DFT results

| formula | symmetry | case | functional | remark | highest optical phonon frequency at Γ [cm-1] |
|---|---|---|---|---|---|
| Si5C3 | P-43m | -3% equibiaxial strain in (001) | non-SCC DFTB (tight binding) | without LO-TO splitting | 774 |